Calculated properties

Calculations on CuMoRhW in Pmmm (cell parameters taken from WMoRhPt) with MACE-MPA-0 (machine-learned potential) yield a lowest optical phonon frequency at Γ (imaginary shown as negative) of 47.02 cm⁻¹.
With HSE06+D3(BJ), we obtain for NS₂ in Im-3 a calculated smallest valence-to-conduction band gap at the same k-point of 1.009 eV.
With PET-OMAD-S (machine-learned potential), we obtain for GeHfO₈Sn₂ in Cmm2 a bulk modulus of 203 GPa.
With GGA-PBEsol, we obtain for Cu₃Ta in P4/mmm a bulk resistivity at room temperature of 17.4 μΩ cm.
With r2SCAN+rVV10, we obtain for TiCoAl in I4mm an enthalpy of formation of -0.39 eV per atom.
With LDA (VWN), we obtain for C54 titanium disilicide in Fddd a density of electronic states g(E) within roughly 0.2 eV on either side of the Fermi level of 0.376 states/eV per atom.
Calculations on Sn2Se in P63/mmc with optB88-vdW yield a calculated E_gap of 0.00 eV.
Calculations on InRh2Si in P4/mmm with optPBE-vdW yield a density of electronic states g(E) within roughly 0.2 eV on either side of the Fermi level of 0.360 states/eV per atom and a ⟨v_F⟩ of 5.153 10⁵ m/s.